crystal & space group & method & remark & magnetic moment per atom [μB/atom] \\
\hline
Zr2Ga3 & Fdd2 & r²SCAN+rVV10 & - & 0.00 \\
ordered Ga₀.₈Al₀.₂Sb & Imm2 & r²SCAN+rVV10 & - & 0.00 \\
sodium antimonide NaSb & P2₁/c & HSEsol & - & 0.00 \\
BiIn2O5 & C2/c & DFT-r2SCAN & the magnetic order is undecided & 0.05 \\